First-principles data

## diamond cubic Si (Fd-3m), Zr on Si's site, with the pure elements as reservoirs
HSE06 results
remark: not converged with the cell's size; a hybrid suits this metal reservoir poorly; not checked against measurements
formation energy (charge +1, Fermi level at VBM): 1.98 eV

## [Fe(H2O)6]³⁺ + H3SiO4⁻ ⇌ [Fe(H3SiO4)(H2O)5]²⁺ + H2O in water, ligand, in any protonation state: silicate
LC-ωPBE-D3(BJ)/SMD//B3LYP-D4 with no outer waters results
remark: the same calculation in ωB97M-V/SMD missed its lab check; the method's mean absolute error on like measurements is 8.8 log units
log₁₀ K_bind (25 °C): 23.9

## third transition state in the aqueous cleavage of the Si-N bond of Si(NH2)3-NH2 (a cluster model of silicon nitride) by water (helped by acetic acid), 3 further explicit waters, etchant at 1 mol/L, associative path; at this point: H transfer
B3LYP-D4/C-PCM results
length of the Si–N bond to the leaving group: 1.749 Å
imaginary frequency magnitude: 602 cm-1

## amorphous In-Ga-Zn-O (In:Ga:Zn = 2:1:1), O atom (bonded to 2 In, 1 Ga and 1 Zn; 2.97 Å from the defect) at an O vacancy holding two H (charge +2; as one H on metal and a hydroxyl; the missing O was bonded to 3 In and 1 Zn; nearest metals Zn at 1.8 Å, In at 2.1 Å, In at 2.4 Å, In at 2.4 Å and Ga at 3.8 Å)
r2SCAN results
remark: such values missed their lab check; a learned potential made the glass
C_Q(¹⁷O): -2.03 MHz
quadrupolar asymmetry: 0.64

## gas-phase dissociative electron attachment e⁻ + SnEtCl2 → SnCl2⁻ + C2H5
r²SCAN-D4//ωB97X-D3(BJ) results
remark: not checked against measurements
thermochemical threshold Eth(0 K): -0.84 eV

## cubic C (Fd-3m, cubic), relaxed [111] tensile loading at a fixed hydrostatic pressure of 8 GPa, with the pressurized crystal as the stress and strain reference
r2SCAN results
relative change in volume ΔV/V0 under 13.2% tensile strain: 12.0 %
relative change in volume ΔV/V0 under 13.8% tensile strain: 12.4 %
relative change in volume ΔV/V0 under 14.4% tensile strain: 13.0 %
relative change in volume ΔV/V0 under 15% tensile strain: 13.4 %

## amorphous InZnO_x (In/Zn = 1/2), In atom (bonded to 6 O; 3.93 Å from the defect) at an O vacancy holding one H (charge -1; as H on metal; the missing O was bonded to 1 In and 3 Zn; nearest metals In at 1.9 Å, Zn at 1.9 Å, Zn at 2.3 Å, Zn at 2.4 Å and Zn at 3.6 Å)
LAK on r²SCAN geometries results
remark: such values missed their lab check, which had only other elements; a learned potential made the glass; it may ionize in a larger cell; metals trap two of the electrons, and in HSE06 such forms are almost never as stable as charge +1
C_Q (e²qQ/h) of ¹¹⁵In: -216 MHz

## AuAl (P21/m), jump of one host Au atom into a neighboring Au vacancy, 3.43 Å jump with fractional vector 0, -1, 0, from the 2e Au site whose nearest neighbor is Al at 2.61 Å to an equivalent one, cell with β = 92°
r2SCAN results
remark: not checked against measurements; may depend on the cell's size
forward hop barrier: 1.50 eV

## CH3O(ads) on Rh(211), 1.07 nm² surface supercell
rev-vdW-DF2 results
work function Φ at 7.5 nm⁻²: 3.73 eV
adsorbate Bader charge, averaged over the adlayer, at 7.5 adsorbates/nm²: -0.42 e
work function Φ at 8.4 nm⁻²: 3.75 eV
adsorbate Bader charge, averaged over the adlayer, at 8.4 adsorbates/nm²: -0.42 e
work function Φ at 9.4 nm⁻²: 3.71 eV
adsorbate Bader charge, averaged over the adlayer, at 9.4 adsorbates/nm²: -0.42 e

## CoCp2 adsorbed on bare Ru(0001), coverage 0.99 per nm², intact
rev-vdW-DF2 results
remark: the same calculation in r2SCAN+rVV10 missed its lab check
adsorbate binding energy Eb (more negative = stronger binding): -1.71 eV

## bare Cu(111) surface, reaction [C5H9O2]* + HfCp(NMe2)3 → NMe2* + [C5H9O2]Hf(C5H5)(NMe2)2* (HfCp(NMe2)3 = (cyclopentadienyl)tris(dimethylamido)hafnium) at a full inhibitor layer of pivalic acid (bound by tBuCOOH → C5H9O2* + ½ H2; 3.4 per nm²), less one molecule per cell,, 1.48 nm² surface unit cell
rev-vdW-DF2//r²SCAN+rVV10 results
remark: not checked against measurements; a product has no bond to the surface, and might desorb
reaction energy with the products still adsorbed, referenced to the separated reactants: -1.00 eV

## amorphous SiO2 with 1.4 free OH per nm², etch step (*O)3SiF + HF(g) → (*O)2SiF2 + *OH (HF breaking the Si-O back bond), at the Si that starts bonded to F at 1.58, O at 1.62, O at 1.64 and O at 1.66 Å, whose 1.66 Å bond breaks, 1.45 nm² cell
RPBE//r²SCAN+rVV10 results
remark: r2SCAN+rVV10 missed its lab check on barriers; one patch of a glass that a learned potential made; one site of one small amorphous model; the surface is metastable, as it has a lower form
reaction barrier measured from the adsorbed initial state: 1.03 eV
ΔETS vs. isolated reactants: 0.88 eV
Ea (reverse): 2.21 eV

## clean α-Al2O3(0001) surface, N atom (bonded to 3 Si, and to Al of the surface) of intact adsorbed trisilylamine, adsorbate coverage of 0.73 per nm²
r²SCAN+rVV10 results
remark: at best metastable, as a reacted form is lower
minimum bond distance r_min(N–Si): 1.77 Å
length of the longest nitrogen–silicon bond: 2.03 Å
interatomic distance of the N-Al bond (adsorbate to substrate): 1.89 Å
perpendicular height above the outermost heavy atom of the adsorbate-free substrate: 2.3 Å

## clean (100) surface of Si0.5Ge0.5 with p(2×2) ordering of buckled dimers, SiH2Cl2 adsorbed, 1.22 nm² slab cell, gas phase at 10 Pa
transition-state theory on HSE06-D3(BJ)//r²SCAN+rVV10 results
remark: not checked against measurements; a lower, reacted state exists; one random arrangement of the alloy
common logarithm of the fraction of sites occupied by the intact molecule at equilibrium at 250 °C, disregarding reactions: -6.3

## monolayer GeS in the SnS structure, biaxially strained by -2%, initialized in a polar state and then relaxed
PBEsol results
remark: not checked against measurements
VBM relative to the vacuum level above: -4.264 eV
CBM energy referenced to the top-surface vacuum level: -3.363 eV

## vapor-phase SiH4 addition to MoO2F2 producing MoH(O)(SiH3O)F2
PBE0-D3(BJ)//ωB97X-D3(BJ) results
remark: not checked against measurements
298 K reaction enthalpy: -39.0 kJ mol⁻¹

## tetragonal-phase (P4mm) PbZr0.5Ti0.5O3(001) with NbO2-terminated SrNbO3(001) top and bottom contacts shorted together, 17 cation planes thick, ending in PbO, ordered alloy, cubic perovskite SrNbO3 strained to fit the film, abrupt single-domain model
r²SCAN+rVV10 results
remark: not checked against measurements; sensitive to spin; carriers spilled into the film in r2SCAN+rVV10, so barriers and fields reflect a pinned band edge, not the interface
mid-film electric displacement: 79.8 μC cm⁻²

## otherwise clean Si0.75Ge0.25(001)-2×1, reaction Cl* + H* → HCl(g) (recombinative desorption) at the two atoms of one dimer (Si-Cl and Si-H), 2.41 nm² cell
RPBE//r²SCAN+rVV10 results
remark: r2SCAN+rVV10 missed its lab check on barriers; a higher saddle may lie on the way; one random arrangement of the alloy; the saddle may be that of another motion; the surface rearranged as it relaxed
Ea: 2.30 eV
backward barrier from an intermediate: 0.72 eV
overall energy barrier including desorption (largest rise from any state to a later one): 2.30 eV

## NiAl (Pm-3m), free-standing 1.21 nm thick (110) film, 6 atomic layers, with 8.6 Cl atoms/nm² adsorbed in an ordered layer on the top face, 300 K, current along [1-10]
r2SCAN results
remark: not checked against measurements; the adsorbed atoms are so close that they probably repel and overlap
Sharvin conductance per width GSh/W at a Fermi-level offset of -0.2 eV: 9.91 G₀/nm
Sharvin conductance per width GSh/W at a Fermi-level offset of -0.1 eV: 9.64 G₀/nm
Sharvin conductance per width GSh/W at a Fermi-level offset of +0.1 eV: 11.1 G₀/nm
Sharvin conductance per width GSh/W at a Fermi-level offset of +0.2 eV: 11.1 G₀/nm

## O vacancy in the vicinity of the a-Al2O3/a-HfO2 interface, a-Al2O3 side, 0.3 Å from interface 2, local coordination 1 Al + 2 Hf
HSE06 results
remark: one site in one model
net magnetic moment (spin only) in charge state +1: 1 μB
d_min(Al-Hf) across the vacancy, q = +1: 3.27 Å
highest Hirshfeld atomic spin density, on Hf, q = +1: 0.31 μB

## a-HfO2 functionalized with OH at 6.7 groups/nm², surface Hf atom (bonded to 6 O, and to O of the adsorbate; 3.2 Å below the adsorbate-free surface's top heavy atom) beside intact adsorbed HCOOH, adsorbate coverage of 0.84 per nm²
PBEsol ΔSCF on r²SCAN+rVV10 geometries results
remark: its lab check passed, but had no case like this; one small patch, and a learned potential made the glass; its calibration, in a metal, may not carry over; at best metastable, as a reacted form is lower; less sure for a transition metal in a compound
EB(Hf 4f7/2) (adsorbate-free surface E_vac = 0, calibrated to one experimental line): 20.56 eV

## polar orthorhombic (Pca21) Hf0.5Zr0.5O2 with Er on 6.25% of the cation sites and compensating vacancies on 1.56% of the O sites, (001) film at +2% biaxial strain, one quasi-random Hf15Zr15Er2O63 cell
r²SCAN+rVV10 results
ECN of O: 3.3
d_mean(O), bond length: 2.152 Å

## am-InGaZnO4, O atom (bonded to 2 In, 1 Ga and 1 Zn; to 2 In and 1 Zn without the defect; 2.42 Å from the defect) at an O vacancy (charge +2; the missing O was bonded to 1 In, 1 Ga and 2 Zn; nearest metals Ga at 2.0 Å, Zn at 2.1 Å, Zn at 2.2 Å, In at 2.4 Å and Ga at 3.5 Å)
LAK on r²SCAN geometries results
remark: such values missed their lab check; a learned potential made the glass
C_Q(¹⁷O): 2.76 MHz

## polar orthorhombic (Pca21) ZrO2 with Ca on 3.12% of the cation sites and compensating vacancies on 1.56% of the O sites, (111) film at -1% biaxial strain, one quasi-random Zr31CaO63 cell, uniform polarization reversal with the polar and spacer layers swapping roles
r²SCAN+rVV10 results
remark: not checked against measurements
switching barrier Eb: 42.7 meV per formula unit
reaction energy of polarization switching, E_final − E_initial, without dopant rearrangement: 23.1 meV per formula unit
Ps = ΔP/2 along the c axis: 50.9 μC cm⁻²
spontaneous polarisation normal to the film surface, Ps,⊥: 30.0 μC cm⁻²

## gaseous ZrI4, name: zirconium tetraiodide
ωB97M-V//ωB97X-D3(BJ) results
energy of the relaxed cation relative to the cation at the neutral geometry: -0.42 eV
energy change on structural relaxation of the anion after vertical electron attachment: -0.43 eV

## amorphous In-Ga-Zn oxide (In:Ga:Zn = 1:3:6), O atom (bonded to 4 Zn at 1.88 to 2.00 Å), defect-free, quenched sample 4
r²SCAN with semicore states results
remark: such values missed their lab check; a learned potential made the glass
C_Q(¹⁷O): -2.26 MHz

## surface reaction Al(CH3)2_ads → Al(CH3)_ads + CH3_ads at the Al/Rh-terminated (110) surface of RhAl
harmonic transition-state theory on rev-vdW-DF2 results
remark: this method missed its lab check on barriers
lg(k_fwd/s⁻¹) at 200 °C: 10.3
lg(k_fwd/s⁻¹) at 300 °C: 10.7
lg(k_fwd/s⁻¹) at 400 °C: 11.0
log10 of the reverse rate constant in s⁻¹ at 300 °C, per site at unit coverages: 7.9

## amorphous In-Ga-Zn oxide (In:Ga:Zn = 1:2:1), O atom (bonded to 2 In and 1 Ga; 3.22 Å from the defect) at an O vacancy holding one H (charge -1; as H on metal; the missing O was bonded to 1 In and 2 Ga; nearest metals In at 1.6 Å, Ga at 1.7 Å, Ga at 2.0 Å, Zn at 3.4 Å and In at 3.8 Å)
r2SCAN results
remark: not checked against measurements; a learned potential made the glass; metals trap two of the electrons, and in HSE06 such forms are almost never as stable as charge +1; without the cell's charged background, about 0.2 eV higher per unit of positive charge; with the core hole its sign may differ
initial-state O 1s core-level binding energy shift relative to the O average in the defect-free film: -0.53 eV
defect-induced initial-state shift in the O 1s binding energy of the same atom: -0.20 eV

## the aqueous oxidation of the Ge-Ge bond of Ge(GeH3)3-GeH3 (a cluster model of germanium) by H2O2, 3 further explicit waters, etchant at 1 mol/L, one-step oxidation
PBE0-D3(BJ)/SMD//B3LYP-D4 results
remark: this method missed its lab check; B3LYP-D4 and ωB97M-V disagree, so the saddle may be misplaced; ωB97M-V's barriers for Ge and SiGe are far above those from measured etch rates
overall free-energy barrier ΔG‡ (25 °C, largest climb from the reactants or any earlier minimum): 154.1 kJ mol⁻¹
log10 of the reaction rate per bond in 1/s from the Eyring equation at 25 °C with 1 M etchant: -14.2

## gas-phase reaction HfCl4 + Si(OCH3)(OSiH3)3 → Hf(CH3O)Cl3 + SiCl(OSiH3)3, second reactant: a molecular model of a methoxy group; surface modeled: silica
ωB97M-V//ωB97X-D3(BJ) results
remark: not checked against measurements
298 K reaction enthalpy: 12.4 kJ mol⁻¹
reaction Gibbs energy ΔrG at 100 °C and 1 bar: 4.9 kJ mol⁻¹
reaction Gibbs energy ΔrG at 200 °C and 1 bar: 3.3 kJ mol⁻¹
reaction Gibbs energy ΔrG at 300 °C and 1 bar: 1.7 kJ mol⁻¹
reaction Gibbs energy ΔrG at 400 °C and 1 bar: 0.3 kJ mol⁻¹

## one Bi atom on free-standing graphene with a six-atom hole (one ring) whose 6 rim atoms each carry one F
RPBE on r²SCAN+rVV10 geometries results
remark: the same calculation in r2SCAN+rVV10 missed its lab check; the highest hop lies on one face, not in the crossing
penetration transition-state energy vs. free atom: 1.41 eV
relative energy of the pass-through transition state (zero: adatom on pristine sheet): 1.30 eV

## reaction Ru(CH3C(O)CC(CH3)O)(acac)2* → Ru(acac)2* + CH3C(O)CC(CH3)O* on Al-terminated RuAl(100), acac: acetylacetonate
harmonic transition-state theory on rev-vdW-DF2 results
remark: this method missed its lab check on barriers
log10 of the reverse rate constant in s⁻¹ at 300 °C, per site at unit coverages: -10.8